Computed values

Crystal & Space group & System & Method & Remark & Result \\
\hline
InFeO$_3$ & P6$_3$/mmc & Cl at the O position (ClO) (4-fold site), 16.7% Cl & LDA & - & density of states within about 0.4 eV of the Fermi level 0.598 states/eV per atom; spin polarisation near the Fermi level -69.34 %; net spin moment of the cell 6.354 μB; largest spin moment on one atom 3.520 μB \\
LiMgPt$_4$ & P$\bar{6}$ & - & PBE & - & density of states within about 0.4 eV of the Fermi level 0.536 states/eV per atom \\
TaMoSe3Te & P3m1 & Bi substituting for Te, 1 in 4 & PBE & - & density of states within about 0.4 eV of the Fermi level 0.357 states/eV per atom \\
Cr$_3$CuC & Pm$\bar{3}$m & - & r2SCAN & doubtful: the average over energy may be far from the value at the Fermi level itself, and can even change the other way & density of states within about 0.4 eV of the Fermi level 1.158 states/eV per atom \\
Hf$_4$Co$_7$Ge$_6$ & Im$\bar{3}$m & neutral vacancy on the Hf sublattice (VHf), 34-atom cell & AM05 & - & density of states within about 0.4 eV of the Fermi level 0.494 states/eV per atom \\
Mg14SiBi & Amm2 & neutral Mg vacancy (site 5 of 7), 32-atom cell & PBE & - & density of states within about 0.4 eV of the Fermi level 0.449 states/eV per atom \\
HfZrTi2N4 & Pmm2 & neutral Zr vacancy, 32-atom cell & PBEsol & - & density of states within about 0.4 eV of the Fermi level 0.309 states/eV per atom \\
MoNbS4 & P-6m2 & neutral Nb-on-Mo antisite, under -1.2% of biaxial strain in the (0001) plane, 24-atom cell & PBE & doubtful & density of states within about 0.4 eV of the Fermi level 0.489 states/eV per atom \\
Fe8SeSTe6 & Amm2 & - & PBEsol & - & density of states within about 0.4 eV of the Fermi level 0.812 states/eV per atom; spin polarisation near the Fermi level -3.80 %; largest spin moment on one atom 1.833 μB \\
NbWAlC & P6$_3$mc & neutral Al-on-W antisite defect (AlW), 32-atom cell & r2SCAN & - & density of states within about 0.4 eV of the Fermi level 0.403 states/eV per atom \\
B2 ruthenium monosilicide & - & - & r2SCAN+rVV10 & - & density of states within about 0.4 eV of the Fermi level 0.128 states/eV per atom \\
beta-nickel monoaluminide & - & Ga at the Al position (GaAl), 25% Ga & LDA & - & density of states within about 0.4 eV of the Fermi level 0.432 states/eV per atom \\
tetragonal tungsten silicide & - & neutral Si-on-W antisite defect (SiW), 27-atom cell & WC & - & density of states within about 0.4 eV of the Fermi level 0.232 states/eV per atom \\
B2 cobalt monoaluminide & Pm$\bar{3}$m & - & PBEsol & doubtful & density of states within about 0.4 eV of the Fermi level 0.431 states/eV per atom \\
CsScBr2Cl & Cmmm & neutral Cs vacancy, under +2.25% of biaxial strain in the (110) plane, 30-atom cell & PBE & - & density of states within about 0.4 eV of the Fermi level 0.544 states/eV per atom \\
NbSiC2 & Pm & - & SCAN & - & density of states within about 0.4 eV of the Fermi level 0.284 states/eV per atom \\
Heusler FeCo$_2$Ge & Fm$\bar{3}$m & - & PBEsol & doubtful & density of states within about 0.4 eV of the Fermi level 0.779 states/eV per atom; spin polarisation near the Fermi level -47.19 % \\
pentatantalum trisilicide & Fmmm & neutral vacancy on the Si sublattice (VSi) (10-fold site), 32-atom cell & TPSS & - & density of states within about 0.4 eV of the Fermi level 0.361 states/eV per atom \\
Ta$_2$CN & P3m1 & O at the N position (ON), under -3% of biaxial strain in the (0001) plane, 11.1% O & LDA & - & density of states within about 0.4 eV of the Fermi level 0.497 states/eV per atom \\
Cu$_2$Al$_3$ & P$\bar{3}$m1 & - & PBEsol & - & density of states within about 0.4 eV of the Fermi level 0.285 states/eV per atom \\
delta-titanium(II) hydride & - & Bi at the Ti position (BiTi), 1 in 8 & r2SCAN & doubtful: the average over energy may be far from the value at the Fermi level itself, and can even change the other way & density of states within about 0.4 eV of the Fermi level 0.462 states/eV per atom \\
Ni$_3$AgAl$_4$ & Cmmm & - & PBE & - & density of states within about 0.4 eV of the Fermi level 0.327 states/eV per atom \\
Hf2Ti2NbC3N2 & Imm2 & - & r2SCAN & - & density of states within about 0.4 eV of the Fermi level 0.297 states/eV per atom; energy of mixing from Hf2Ti2NbN5 and Hf2Ti2NbC5 in the Imm2 structure -46.90 meV/atom \\
SnPt$_2$Se$_6$ & P$\bar{3}$m1 & neutral vacancy on the Sn sublattice (VSn), 36-atom cell & rev-vdW-DF2 & - & density of states within about 0.4 eV of the Fermi level 0.396 states/eV per atom \\
CaAl$_2$Ge$_2$ & P$\bar{3}$m1 & - & LDA & - & density of states within about 0.4 eV of the Fermi level 0.128 states/eV per atom \\
NbWS$_3$Se & P3m1 & As at the S position (AsS) (site 3 of 3), 16.7% As & PBE+D3(BJ) & doubtful & density of states within about 0.4 eV of the Fermi level 0.575 states/eV per atom \\
HfTiSe$_2$Te$_2$ & P3m1 & neutral vacancy on the Se sublattice (VSe) (next to 3 Hf), 24-atom cell & r2SCAN+D3(BJ) & - & density of states within about 0.4 eV of the Fermi level 0.395 states/eV per atom \\
CdMg$_4$SeTe$_4$ & R$\bar{3}$m & Sb at the Mg position (SbMg) (next to 6 Te), 6.25% Sb & optB86b-vdW & - & density of states within about 0.4 eV of the Fermi level 0.096 states/eV per atom \\
HfWCN & P3m1 & neutral C vacancy, 36-atom cell & PBE & - & density of states within about 0.4 eV of the Fermi level 0.402 states/eV per atom \\
WRu$_3$O$_8$ & P2/m & neutral vacancy on the O sublattice (VO) (site 2 of 4), 24-atom cell & AM05 & - & density of states within about 0.4 eV of the Fermi level 0.660 states/eV per atom \\
In$_2$Ga$_4$PSb$_5$ & Pm & Mg at the In position (MgIn) (next to 4 Sb), 1 in 4 & PBE & - & density of states within about 0.4 eV of the Fermi level 0.163 states/eV per atom \\
Nb$_6$AlSb & Pm$\bar{3}$ & - & PBE & doubtful & density of states within about 0.4 eV of the Fermi level 1.038 states/eV per atom \\